Relaxed structures from a DFT study of Mo at the Σ9 (221)[1-10] symmetric tilt grain boundary in fcc Ir

They can include metastable forms and reference structures, such as a clean host or a free molecule. Learned potentials proposed many of the starting structures, and made any amorphous part.

A periodic cell (Ir151Mo), relaxed in r2SCAN with the first 24 atoms held:
152
Lattice="5.4376 8.1564 0 -5.4376 8.1564 0 0 0 24.9579" pbc="T T T"
Ir -3.399 6.175 0.545
Ir -0.68 6.175 0.545
Ir 2.039 6.175 0.545
Ir -0.68 14.331 0.545
Ir -4.758 8.354 1.165
Ir -2.039 8.355 1.165
Ir 0.68 8.355 1.165
Ir 3.399 8.355 1.165
Ir -0.68 2.534 1.722
Ir -3.399 10.689 1.722
Ir -0.68 10.69 1.722
Ir 2.039 10.69 1.722
Ir -2.039 6.612 23.236
Ir 0.68 6.612 23.236
Ir 3.399 6.612 23.236
Ir 0.68 14.768 23.236
Ir -0.68 4.277 23.792
Ir 2.039 4.277 23.792
Ir -0.68 12.433 23.792
Ir 2.039 12.433 23.792
Ir 0.68 2.096 24.413
Ir -2.039 10.253 24.413
Ir 0.68 10.253 24.413
Ir 3.399 10.253 24.413
Ir -2.04 4.756 2.401
Ir 0.68 4.756 2.401
Ir -2.04 12.913 2.403
Ir 0.679 12.913 2.403
Ir -3.398 7.02 3.055
Ir -0.68 7.02 3.055
Ir 2.039 7.02 3.055
Ir -0.679 15.177 3.056
Ir 0.679 1.139 3.676
Ir -2.039 9.296 3.676
Ir 0.68 9.296 3.676
Ir 3.4 9.296 3.677
Ir -0.68 3.396 4.304
Ir 2.037 3.395 4.303
Ir -0.68 11.549 4.31
Ir 2.04 11.552 4.304
Ir -2.04 5.663 4.974
Ir 0.678 5.663 4.975
Ir 3.397 5.664 4.974
Ir 0.679 13.82 4.975
Ir -3.399 7.945 5.599
Ir -0.679 7.947 5.602
Ir 2.041 7.945 5.599
Ir 4.758 7.945 5.604
Ir 0.679 2.036 6.237
Ir -2.041 10.192 6.239
Ir 0.681 10.192 6.238
Ir 3.399 10.193 6.237
Ir -0.681 4.28 6.877
Ir 2.04 4.282 6.878
Ir -0.681 12.433 6.862
Ir 2.037 12.438 6.879
Ir -2.04 6.567 7.504
Ir 0.682 6.567 7.504
Ir 3.4 6.565 7.506
Ir 0.679 14.722 7.506
Ir -3.39 8.849 8.156
Ir -0.679 8.841 8.172
Ir 2.031 8.847 8.155
Ir 4.758 8.832 8.176
Ir 0.682 2.928 8.806
Ir -2.038 11.091 8.812
Ir 0.677 11.091 8.812
Ir 3.395 11.083 8.806
Ir -3.401 5.208 9.425
Ir -0.681 5.211 9.422
Ir 2.041 5.207 9.424
Ir -0.68 13.368 9.44
Ir -4.759 7.467 10.089
Ir -2.039 7.48 10.066
Ir 0.679 7.48 10.066
Ir 3.4 7.467 10.089
Ir -0.68 1.526 10.77
Ir -3.413 9.678 10.76
Ir -0.68 9.704 10.756
Ir 2.053 9.677 10.761
Ir -2.039 3.872 11.31
Ir 0.678 3.873 11.311
Ir -2.035 12.073 11.336
Ir 0.674 12.073 11.338
Ir -3.382 6.063 11.924
Ir -0.681 6.061 11.931
Ir 2.021 6.063 11.924
Mo -0.682 14.229 11.95
Ir 0.683 1.989 13.031
Ir -2.038 10.14 13.017
Ir 0.68 10.141 13.017
Ir 3.397 10.145 13.032
Ir -3.404 7.962 13.64
Ir -0.68 7.963 13.641
Ir 2.043 7.962 13.639
Ir 4.759 7.972 13.632
Ir -2.041 5.624 14.197
Ir 0.678 5.623 14.196
Ir 3.38 5.613 14.175
Ir 0.695 13.768 14.176
Ir -0.681 3.402 14.887
Ir 2.039 3.401 14.882
Ir -0.681 11.554 14.884
Ir 2.036 11.558 14.883
Ir -2.04 9.291 15.531
Ir 0.68 9.29 15.531
Ir 0.683 1.141 15.552
Ir 3.394 9.297 15.551
Ir -0.68 15.17 16.142
Ir -3.401 7.022 16.156
Ir -0.68 7.017 16.153
Ir 2.041 7.021 16.156
Ir -2.041 4.763 16.785
Ir 0.681 4.764 16.784
Ir -2.034 12.919 16.785
Ir 0.674 12.918 16.786
Ir -0.68 2.495 17.458
Ir -0.68 10.649 17.452
Ir -3.398 10.65 17.454
Ir 2.038 10.65 17.454
Ir -4.76 8.361 18.081
Ir -2.039 8.363 18.079
Ir 0.679 8.364 18.08
Ir 3.4 8.36 18.081
Ir -3.399 6.118 18.717
Ir -0.68 6.118 18.717
Ir 2.04 6.118 18.718
Ir -0.68 14.274 18.719
Ir -2.039 3.874 19.357
Ir 0.679 3.873 19.357
Ir -2.04 12.027 19.355
Ir 0.681 12.027 19.356
Ir -0.68 1.586 19.983
Ir -3.399 9.742 19.981
Ir -0.68 9.74 19.979
Ir 2.04 9.742 19.982
Ir -4.758 7.476 20.654
Ir -2.04 7.475 20.653
Ir 0.68 7.476 20.653
Ir 3.398 7.476 20.654
Ir -3.4 5.22 21.28
Ir -0.68 5.22 21.279
Ir 2.04 5.219 21.28
Ir -0.68 13.377 21.28
Ir 0.681 2.944 21.902
Ir -2.039 11.101 21.899
Ir 0.68 11.1 21.899
Ir 3.398 11.101 21.902
Ir -3.398 8.836 22.555
Ir -0.679 8.836 22.554
Ir 2.039 8.836 22.555
Ir 4.759 8.836 22.555

A slab (Ir151Mo), relaxed in r2SCAN with the first 24 atoms held:
152
Lattice="5.4376 8.1564 0 -5.4376 8.1564 0 0 0 36.75" pbc="T T F"
Ir -2.041 6.624 16.655
Ir 0.678 6.623 16.655
Ir 3.397 6.624 16.655
Ir 0.678 14.78 16.655
Ir -0.682 4.281 17.218
Ir 2.037 4.28 17.218
Ir -0.681 12.437 17.218
Ir 2.037 12.437 17.218
Ir 0.678 2.099 17.826
Ir -2.041 10.255 17.826
Ir 0.678 10.255 17.826
Ir 3.397 10.255 17.826
Ir -3.401 6.177 18.92
Ir -0.682 6.177 18.92
Ir 2.037 6.177 18.92
Ir -0.681 14.333 18.92
Ir -4.76 8.358 19.527
Ir -2.041 8.359 19.527
Ir 0.678 8.359 19.527
Ir 3.397 8.359 19.527
Ir -0.682 2.546 20.09
Ir -3.401 10.701 20.09
Ir -0.681 10.702 20.09
Ir 2.037 10.702 20.09
Ir 0.678 1.944 6.501
Ir -2.041 10.101 6.501
Ir 0.678 10.101 6.501
Ir 3.397 10.101 6.501
Ir -3.402 7.926 7.083
Ir -0.683 7.926 7.083
Ir 2.036 7.926 7.083
Ir 4.755 7.926 7.083
Ir -2.044 5.709 7.698
Ir 0.675 5.709 7.698
Ir 3.394 5.709 7.698
Ir 0.675 13.865 7.698
Ir -0.683 3.439 8.207
Ir 2.036 3.439 8.208
Ir -0.683 11.595 8.208
Ir 2.036 11.595 8.207
Ir 0.679 1.145 8.962
Ir -2.04 9.302 8.962
Ir 0.679 9.302 8.962
Ir 3.397 9.302 8.962
Ir -3.4 7.008 9.602
Ir -0.681 7.008 9.602
Ir 2.038 7.008 9.602
Ir -0.681 15.164 9.602
Ir -2.039 4.743 10.197
Ir 0.68 4.743 10.197
Ir -2.039 12.899 10.197
Ir 0.68 12.899 10.197
Ir -0.682 2.491 10.86
Ir -3.401 10.647 10.86
Ir -0.682 10.647 10.86
Ir 2.037 10.648 10.86
Ir -4.762 8.377 11.476
Ir -2.043 8.377 11.475
Ir 0.676 8.377 11.476
Ir 3.395 8.377 11.476
Ir -3.401 6.124 12.144
Ir -0.682 6.124 12.144
Ir 2.037 6.124 12.144
Ir -0.682 14.281 12.144
Ir -2.04 3.884 12.763
Ir 0.679 3.884 12.762
Ir -2.04 12.04 12.763
Ir 0.678 12.04 12.762
Ir -0.682 1.597 13.4
Ir -3.401 9.753 13.4
Ir -0.682 9.753 13.4
Ir 2.037 9.753 13.4
Ir -4.761 7.478 14.069
Ir -2.042 7.478 14.069
Ir 0.677 7.478 14.07
Ir 3.396 7.478 14.069
Ir -3.402 5.225 14.696
Ir -0.683 5.225 14.695
Ir 2.036 5.225 14.695
Ir -0.683 13.381 14.695
Ir 0.678 2.956 15.318
Ir -2.041 11.113 15.318
Ir 0.678 11.112 15.317
Ir 3.397 11.112 15.318
Ir -3.401 8.847 15.96
Ir -0.682 8.847 15.96
Ir 2.037 8.847 15.961
Ir 4.755 8.847 15.96
Ir -2.041 4.769 20.785
Ir 0.678 4.766 20.778
Ir -2.041 12.925 20.786
Ir 0.677 12.922 20.778
Ir -3.403 7.033 21.43
Ir -0.678 7.032 21.43
Ir 2.038 7.037 21.425
Ir -0.681 15.193 21.425
Ir -2.042 9.3 22.032
Ir 0.678 1.148 22.053
Ir 0.676 9.304 22.053
Ir 3.396 9.305 22.051
Ir -0.68 3.4 22.678
Ir 2.04 3.4 22.678
Ir -0.684 11.557 22.679
Ir 2.036 11.557 22.677
Ir 0.672 5.683 23.328
Ir 3.397 5.672 23.345
Ir 0.685 13.84 23.327
Ir -2.04 5.676 23.35
Ir -3.396 7.964 23.989
Ir -0.683 7.963 23.988
Ir 2.036 7.96 23.985
Ir 4.76 7.959 23.986
Ir 0.682 2.047 24.602
Ir -2.04 10.213 24.622
Ir 0.676 10.204 24.602
Ir 3.397 10.204 24.606
Ir -0.679 4.295 25.273
Ir 2.046 4.295 25.27
Ir -0.69 12.451 25.271
Ir 2.035 12.451 25.272
Ir 0.69 6.546 25.878
Ir -2.04 6.568 25.888
Ir 3.398 6.568 25.887
Ir 0.667 14.703 25.878
Ir -3.383 8.835 26.547
Ir -0.692 8.835 26.546
Ir 2.033 8.822 26.547
Ir 4.766 8.821 26.546
Ir 0.706 2.932 27.143
Ir 0.654 11.09 27.143
Ir 3.399 11.09 27.143
Mo -2.04 11.075 27.208
Ir -3.404 5.231 27.782
Ir -0.676 5.231 27.782
Ir 2.049 5.204 27.78
Ir -0.69 13.36 27.78
Ir -4.753 7.541 28.531
Ir -2.04 7.523 28.541
Ir 0.672 7.542 28.533
Ir 3.397 7.52 28.525
Ir -0.693 1.637 29.041
Ir 2.045 9.794 29.041
Ir -3.392 9.793 29.064
Ir -0.692 9.792 29.064
Ir -2.042 3.854 29.653
Ir 0.681 3.855 29.669
Ir -2.041 12.001 29.664
Ir 0.673 12.011 29.67
Ir -3.405 6.03 30.239
Ir -0.675 6.031 30.239
Ir 2.031 6.051 30.234
Ir -0.674 14.207 30.235

A slab (Ir151Mo), relaxed in r2SCAN with the first 24 atoms held:
152
Lattice="5.4376 8.1564 0 -5.4376 8.1564 0 0 0 36.75" pbc="T T F"
Ir -2.041 6.624 16.655
Ir 0.678 6.623 16.655
Ir 3.397 6.624 16.655
Ir 0.678 14.78 16.655
Ir -0.682 4.281 17.218
Ir 2.037 4.28 17.218
Ir -0.681 12.437 17.218
Ir 2.037 12.437 17.218
Ir 0.678 2.099 17.826
Ir -2.041 10.255 17.826
Ir 0.678 10.255 17.826
Ir 3.397 10.255 17.826
Ir -3.401 6.177 18.92
Ir -0.682 6.177 18.92
Ir 2.037 6.177 18.92
Ir -0.681 14.333 18.92
Ir -4.76 8.358 19.527
Ir -2.041 8.359 19.527
Ir 0.678 8.359 19.527
Ir 3.397 8.359 19.527
Ir -0.682 2.546 20.09
Ir -3.401 10.701 20.09
Ir -0.681 10.702 20.09
Ir 2.037 10.702 20.09
Ir 0.677 1.945 6.501
Ir -2.042 10.101 6.501
Ir 0.677 10.101 6.501
Ir 3.396 10.101 6.501
Ir -3.403 7.926 7.083
Ir -0.684 7.926 7.083
Ir 2.035 7.926 7.083
Ir 4.754 7.926 7.083
Ir -2.045 5.709 7.698
Ir 0.674 5.709 7.698
Ir 3.393 5.709 7.698
Ir 0.674 13.866 7.698
Ir -0.684 3.439 8.207
Ir 2.035 3.439 8.208
Ir -0.683 11.595 8.207
Ir 2.035 11.595 8.207
Ir 0.678 1.146 8.962
Ir -2.041 9.302 8.962
Ir 0.678 9.302 8.962
Ir 3.397 9.302 8.962
Ir -3.401 7.008 9.602
Ir -0.682 7.008 9.602
Ir 2.037 7.008 9.602
Ir -0.682 15.164 9.602
Ir -2.04 4.743 10.197
Ir 0.679 4.743 10.197
Ir -2.04 12.899 10.197
Ir 0.679 12.899 10.197
Ir -0.682 2.491 10.86
Ir -3.401 10.648 10.86
Ir -0.682 10.648 10.86
Ir 2.037 10.648 10.86
Ir -4.762 8.378 11.475
Ir -2.043 8.378 11.476
Ir 0.675 8.377 11.476
Ir 3.394 8.377 11.475
Ir -3.401 6.125 12.144
Ir -0.683 6.125 12.144
Ir 2.036 6.125 12.144
Ir -0.683 14.281 12.144
Ir -2.041 3.884 12.763
Ir 0.678 3.884 12.763
Ir -2.041 12.04 12.763
Ir 0.678 12.04 12.763
Ir -0.682 1.597 13.4
Ir -3.401 9.753 13.4
Ir -0.682 9.753 13.4
Ir 2.037 9.753 13.4
Ir -4.761 7.478 14.069
Ir -2.042 7.478 14.069
Ir 0.677 7.478 14.069
Ir 3.395 7.478 14.069
Ir -3.402 5.225 14.695
Ir -0.683 5.225 14.695
Ir 2.036 5.225 14.695
Ir -0.683 13.382 14.695
Ir 0.678 2.956 15.317
Ir -2.041 11.113 15.318
Ir 0.678 11.113 15.318
Ir 3.397 11.112 15.317
Ir -3.401 8.846 15.959
Ir -0.682 8.847 15.961
Ir 2.037 8.846 15.959
Ir 4.755 8.847 15.96
Ir -2.041 4.769 20.785
Ir 0.678 4.769 20.786
Ir -2.043 12.926 20.78
Ir 0.679 12.926 20.781
Ir -3.4 7.033 21.425
Ir -0.681 7.034 21.428
Ir 2.039 7.033 21.425
Ir -0.681 15.189 21.429
Ir 0.676 1.147 22.048
Ir 3.398 9.303 22.048
Ir -2.043 9.303 22.052
Ir 0.679 9.303 22.052
Ir -0.682 3.399 22.676
Ir 2.038 3.401 22.677
Ir -0.682 11.55 22.657
Ir 2.037 11.557 22.677
Ir -2.042 5.676 23.347
Ir 0.68 5.677 23.348
Ir 3.399 5.677 23.344
Ir 0.677 13.834 23.343
Ir -3.388 7.971 23.967
Ir -0.68 7.963 23.988
Ir 2.029 7.971 23.966
Ir 4.758 7.958 23.984
Ir 0.682 2.044 24.604
Ir -2.038 10.205 24.609
Ir 0.676 10.205 24.609
Ir 3.394 10.201 24.604
Ir -0.682 4.298 25.276
Ir 2.042 4.3 25.269
Ir -0.681 12.467 25.262
Ir 2.033 12.457 25.269
Ir -2.041 6.565 25.889
Ir 0.681 6.565 25.89
Ir 3.407 6.56 25.891
Ir 0.67 14.717 25.891
Ir -3.405 8.799 26.542
Ir 2.048 8.8 26.542
Ir 4.76 8.82 26.545
Ir -0.678 8.824 26.55
Ir 0.688 2.925 27.144
Ir -2.023 11.11 27.147
Ir 0.665 11.109 27.146
Ir 3.391 11.082 27.144
Ir -3.428 5.224 27.786
Ir -0.679 5.228 27.784
Ir 2.069 5.223 27.786
Mo -0.68 13.364 27.857
Ir -4.763 7.497 28.517
Ir -2.044 7.522 28.533
Ir 0.681 7.523 28.532
Ir 3.401 7.499 28.517
Ir -0.683 1.624 29.035
Ir -3.394 9.803 29.041
Ir 2.029 9.803 29.042
Ir -0.683 9.788 29.057
Ir -2.024 3.845 29.658
Ir 0.66 3.845 29.659
Ir -2.032 12.002 29.677
Ir 0.668 12.002 29.677
Ir -3.404 6.022 30.242
Ir -0.681 6.026 30.238
Ir 2.043 6.023 30.241
Ir -0.681 14.178 30.259

A slab (Ir151Mo), relaxed in r2SCAN with the first 24 atoms held:
152
Lattice="5.4376 8.1564 0 -5.4376 8.1564 0 0 0 36.75" pbc="T T F"
Ir -2.041 6.624 16.655
Ir 0.678 6.623 16.655
Ir 3.397 6.624 16.655
Ir 0.678 14.78 16.655
Ir -0.682 4.281 17.218
Ir 2.037 4.28 17.218
Ir -0.681 12.437 17.218
Ir 2.037 12.437 17.218
Ir 0.678 2.099 17.826
Ir -2.041 10.255 17.826
Ir 0.678 10.255 17.826
Ir 3.397 10.255 17.826
Ir -3.401 6.177 18.92
Ir -0.682 6.177 18.92
Ir 2.037 6.177 18.92
Ir -0.681 14.333 18.92
Ir -4.76 8.358 19.527
Ir -2.041 8.359 19.527
Ir 0.678 8.359 19.527
Ir 3.397 8.359 19.527
Ir -0.682 2.546 20.09
Ir -3.401 10.701 20.09
Ir -0.681 10.702 20.09
Ir 2.037 10.702 20.09
Ir 0.677 1.944 6.502
Ir -2.042 10.1 6.503
Ir 0.677 10.1 6.502
Ir 3.396 10.1 6.503
Ir -3.402 7.925 7.084
Ir -0.683 7.926 7.085
Ir 2.035 7.925 7.085
Ir 4.754 7.925 7.085
Ir -2.044 5.709 7.699
Ir 0.675 5.709 7.699
Ir 3.394 5.709 7.699
Ir 0.675 13.865 7.699
Ir -0.683 3.439 8.208
Ir 2.036 3.439 8.208
Ir -0.683 11.595 8.208
Ir 2.036 11.595 8.208
Ir 0.678 1.146 8.963
Ir -2.041 9.302 8.963
Ir 0.678 9.302 8.963
Ir 3.397 9.302 8.963
Ir -3.4 7.008 9.603
Ir -0.682 7.008 9.603
Ir 2.037 7.008 9.603
Ir -0.682 15.164 9.603
Ir -2.039 4.743 10.198
Ir 0.679 4.743 10.198
Ir -2.039 12.899 10.198
Ir 0.679 12.899 10.198
Ir -0.682 2.491 10.861
Ir -3.401 10.647 10.86
Ir -0.682 10.647 10.861
Ir 2.037 10.647 10.861
Ir -4.762 8.377 11.476
Ir -2.043 8.377 11.476
Ir 0.675 8.377 11.476
Ir 3.394 8.377 11.476
Ir -3.401 6.124 12.145
Ir -0.682 6.124 12.145
Ir 2.037 6.124 12.145
Ir -0.682 14.281 12.144
Ir -2.04 3.884 12.763
Ir 0.678 3.884 12.763
Ir -2.04 12.04 12.763
Ir 0.678 12.04 12.763
Ir -0.682 1.597 13.401
Ir -3.401 9.753 13.4
Ir -0.682 9.753 13.4
Ir 2.037 9.753 13.401
Ir -4.761 7.478 14.07
Ir -2.042 7.478 14.07
Ir 0.677 7.478 14.07
Ir 3.396 7.478 14.07
Ir -3.402 5.225 14.695
Ir -0.683 5.225 14.695
Ir 2.036 5.224 14.695
Ir -0.683 13.381 14.695
Ir 0.678 2.956 15.318
Ir -2.041 11.112 15.318
Ir 0.678 11.112 15.318
Ir 3.397 11.112 15.318
Ir -3.401 8.847 15.96
Ir -0.682 8.846 15.961
Ir 2.037 8.847 15.961
Ir 4.756 8.847 15.961
Ir -2.041 4.769 20.784
Ir 0.678 4.769 20.784
Ir -2.041 12.923 20.788
Ir 0.678 12.927 20.783
Ir -3.4 7.037 21.428
Ir -0.681 7.036 21.428
Ir 2.039 7.035 21.429
Ir -0.682 15.191 21.429
Ir 0.677 1.146 22.05
Ir 0.679 9.302 22.049
Ir -2.041 9.305 22.051
Ir 3.396 9.303 22.055
Ir -0.683 3.401 22.674
Ir 2.034 3.402 22.679
Ir -0.679 11.558 22.678
Ir 2.039 11.557 22.674
Ir -2.041 5.676 23.346
Ir 0.68 5.679 23.348
Ir 3.397 5.669 23.333
Ir 0.677 13.835 23.348
Ir -3.4 7.964 23.984
Ir -0.678 7.964 23.984
Ir 2.039 7.961 23.988
Ir 4.757 7.96 23.987
Ir 0.686 2.057 24.59
Ir -2.041 10.207 24.606
Ir 0.671 10.214 24.59
Ir 3.397 10.202 24.602
Ir -0.681 4.299 25.273
Ir 2.04 4.308 25.273
Ir -0.685 12.464 25.272
Ir 2.036 12.455 25.273
Ir -2.039 6.569 25.891
Ir 0.677 6.57 25.888
Ir 3.399 6.589 25.913
Ir 0.682 14.726 25.889
Ir -3.398 8.824 26.548
Ir -0.677 8.824 26.548
Ir 2.045 8.812 26.561
Ir 4.755 8.812 26.559
Ir 0.674 2.916 27.134
Ir 0.685 11.072 27.134
Ir 3.399 11.08 27.146
Ir -2.039 11.088 27.15
Ir -3.402 5.22 27.787
Ir -0.675 5.22 27.787
Ir 2.047 5.243 27.793
Ir -0.686 13.397 27.791
Ir -4.756 7.517 28.535
Ir -2.041 7.526 28.535
Ir 0.676 7.517 28.535
Mo 3.398 7.498 28.554
Ir -0.699 1.621 29.046
Ir -3.412 9.792 29.045
Ir -0.671 9.792 29.045
Ir 2.053 9.78 29.047
Ir -2.041 3.846 29.66
Ir 0.678 3.861 29.661
Ir -2.041 12.011 29.667
Ir 0.676 12.016 29.661
Ir -3.392 6.031 30.24
Ir -0.686 6.031 30.242
Ir 2.066 6.031 30.261
Ir -0.708 14.188 30.26
